First-principles data

compound  space group  system  theory  remark  exfoliation energy in HSE06+MBD-FI [meV/Å²]
CuAlP2S6  R3  scheme: MBD-FI, parts: layers  HSE06+MBD-FI (on r2SCAN+D4's structures, with its gain from restacking)  -  13.7
Bi2OSe2  P4/nmm  scheme: MBD-FI, parts: layers  HSE06+MBD-FI (on r2SCAN+D4's structures)  -  27.2
SnH3CPO3  P21/c  scheme: MBD-FI, parts: layers  HSE06+MBD-FI (on r2SCAN+rVV10's structures)  -  10.7
Na2Sn(OH)6  R-3  scheme: MBD-FI, parts: layers  HSE06+MBD-FI (on r2SCAN+rVV10's structures)  unreliable with an alkali metal  36.9